Computed values

triclinic LiSr<sub>2</sub>(SO<sub>4</sub>)<sub>2</sub>(OH) in P1 by DFT-PBEsol => magnetization M 0.00 μB/atom
SiO2 in C2/c by DFT (r2SCAN) => calculated bandgap 6.56 eV; vs lab value: SiO2 (α-quartz, P3121): band gap = 8.9 eV